DFT (r2SCAN) predicts that the (10-11) surface of Fe3Al in P63/mmc (9.0 Å film) has an average nearest-neighbour interatomic distance of 2.467 Å, a vertical distance between the film's topmost and bottommost nuclei of 8.366 Å and a shortest interatomic distance of 2.395 Å.
DFT (r2SCAN) gives a (11-20)-oriented InGa3P3Sb surface in P3m1 (8.1 Å film) an average nearest-neighbour interatomic distance of 2.389 Å, a vertical distance between the film's topmost and bottommost nuclei of 7.130 Å and a shortest interatomic distance of 2.286 Å.
DFT (r2SCAN) predicts that a (10-10)-oriented Zr3Ir2AuAl3 surface in P-62m (18.9 Å film) has an average nearest-neighbour interatomic distance of 2.668 Å, a vertical distance between the film's topmost and bottommost nuclei of 17.39 Å and a shortest interatomic distance of 2.566 Å.
DFT (r2SCAN) gives a (11-20)-oriented TiCuAl2 surface in R-3m (7.1 Å film) an average nearest-neighbour interatomic distance of 2.577 Å, a vertical distance between the film's topmost and bottommost nuclei of 5.598 Å and a shortest interatomic distance of 2.451 Å.
hybrid DFT (HSE06) predicts that a (001)-oriented K2UO4 surface in I4/mmm (19.8 Å film) has an average nearest-neighbour interatomic distance of 2.224 Å, a vertical distance between the film's topmost and bottommost nuclei of 17.03 Å and a shortest interatomic distance of 1.883 Å.
DFT-PBEsol predicts that a (001) slab of ScGe (about 10 Å thick, with Lu for the outermost Sc) has an average nearest-neighbour interatomic distance of 2.721 Å, a vertical height h between the lowest and highest atoms of 7.808 Å and a minimum distance d_min from a substitution site to any atom in the rest of the slab of 2.757 Å.
DFT (r2SCAN) predicts that a (11-20)-oriented PtPd3 surface in P-6m2 (4.1 Å film) has an average nearest-neighbour interatomic distance of 2.615 Å, a vertical distance between the film's topmost and bottommost nuclei of 2.642 Å and a shortest interatomic distance of 2.492 Å.
hybrid DFT (HSE06) predicts that a (110)-oriented ordered InP0.5Sb0.5 surface in I-42d (8.8 Å film) has an average nearest-neighbour interatomic distance of 2.606 Å, a vertical distance between the film's topmost and bottommost nuclei of 7.280 Å and a shortest interatomic distance of 2.510 Å.
DFT (r2SCAN) predicts that a (010)-oriented Sc3Ta2NbC6 surface in C2/m (9.5 Å film) has an average nearest-neighbour interatomic distance of 2.122 Å, a vertical distance between the film's topmost and bottommost nuclei of 7.952 Å and a shortest interatomic distance of 2.034 Å.
DFT-PBEsol predicts that the (010) surface of AgBi2Se3Cl in P21/m (10.2 Å film) has an average nearest-neighbour interatomic distance of 2.647 Å, a vertical distance between the film's topmost and bottommost nuclei of 9.381 Å and a shortest interatomic distance of 2.488 Å.
DFT (r2SCAN) gives a (110)-oriented Mg2Pd3Zn surface in P4/mmm (6.3 Å film) an average nearest-neighbour interatomic distance of 2.638 Å, a vertical distance between the film's topmost and bottommost nuclei of 4.509 Å and a shortest interatomic distance of 2.522 Å.
DFT (r2SCAN) gives the (100) surface of Zr2AgAl2 in P4/mbm (6.6 Å film) an average nearest-neighbour interatomic distance of 2.676 Å, a vertical distance between the film's topmost and bottommost nuclei of 5.329 Å and a shortest interatomic distance of 2.553 Å.
DFT (r2SCAN) predicts that the (10-10) surface of Ca3Mg3In2 in P-62m (6.9 Å film) has an average nearest-neighbour interatomic distance of 3.122 Å, a vertical distance between the film's topmost and bottommost nuclei of 5.343 Å and a shortest interatomic distance of 3.017 Å.
DFT-PBEsol gives a (110)-oriented ZnGaBi surface in F-43m (13.9 Å film) an average nearest-neighbour interatomic distance of 2.761 Å, a vertical distance between the film's topmost and bottommost nuclei of 12.20 Å and a shortest interatomic distance of 2.573 Å.
DFT (r2SCAN) predicts that a (11-20)-oriented MgYAu2Zn2 surface in P-3m1 (8.9 Å film) has an average nearest-neighbour interatomic distance of 2.688 Å, a vertical distance between the film's topmost and bottommost nuclei of 6.919 Å and a shortest interatomic distance of 2.545 Å.
DFT (r2SCAN) gives a (001)-oriented La3PAs2 surface in Immm (19.3 Å film) an average nearest-neighbour interatomic distance of 3.011 Å, a vertical distance between the film's topmost and bottommost nuclei of 17.30 Å and a shortest interatomic distance of 2.891 Å.
DFT-PBEsol predicts that a (11-20)-oriented FeCo5Pd2 surface in P3m1 (3.8 Å film) has an average nearest-neighbour interatomic distance of 2.375 Å, a vertical distance between the film's topmost and bottommost nuclei of 2.822 Å and a shortest interatomic distance of 2.193 Å.
hybrid DFT (HSE06) predicts that a (11-20)-oriented NaBeP surface in P6_3/mmc (3.7 Å film) has an average nearest-neighbour interatomic distance of 2.244 Å, a vertical distance between the film's topmost and bottommost nuclei of 3.351 Å and a shortest interatomic distance of 1.989 Å.
hybrid DFT (HSE06) gives a (010)-oriented HgZnSSe surface in Pm (18.1 Å film) an average nearest-neighbour interatomic distance of 2.418 Å, a vertical distance between the film's topmost and bottommost nuclei of 16.57 Å and a shortest interatomic distance of 2.273 Å.
DFT (r2SCAN) gives a (001)-oriented Ag2Zn3Ga2 surface in C2/m (13.0 Å film) an average nearest-neighbour interatomic distance of 2.662 Å, a vertical distance between the film's topmost and bottommost nuclei of 11.99 Å and a shortest interatomic distance of 2.626 Å.
DFT (r2SCAN) gives a (11-20)-oriented CaZnSi surface in P6_3/mmc (8.4 Å film) an average nearest-neighbour interatomic distance of 2.574 Å, a vertical distance between the film's topmost and bottommost nuclei of 6.391 Å and a shortest interatomic distance of 2.315 Å.
DFT (r2SCAN) predicts that a (001)-oriented CdGa2GeO6 surface in C2/c (5.2 Å film) has an average nearest-neighbour interatomic distance of 1.865 Å, a vertical distance between the film's topmost and bottommost nuclei of 4.402 Å and a shortest interatomic distance of 1.752 Å.
DFT (r2SCAN) predicts that a (100)-oriented Sr8Ag surface in I4/mmm (13.7 Å film) has an average nearest-neighbour interatomic distance of 3.809 Å, a vertical distance between the film's topmost and bottommost nuclei of 12.96 Å and a shortest interatomic distance of 3.552 Å.
DFT (r2SCAN) gives the (001) surface of Sr2Pd in Pnma (4.8 Å film) an average nearest-neighbour interatomic distance of 3.114 Å, a vertical distance between the film's topmost and bottommost nuclei of 2.831 Å and a shortest interatomic distance of 3.114 Å.